| formula | space group | system | theory | result |
|---|---|---|---|---|
| Ti2Co | I4/mmm | +1.2% uniaxial strain along [110] | PBEsol+DMFT | largest paramagnetic-state d-shell local moment at long times 0.292 μB; largest instantaneous d-electron local moment 1.650 μB; quasiparticle mass enhancement factor m*/m_b 1.382 |
| CdCoAl4O8 | F-43m, No. 216 | - | PBEsol+DMFT | largest paramagnetic-state d-shell local moment at long times 2.879 μB; largest instantaneous d-electron local moment 2.900 μB |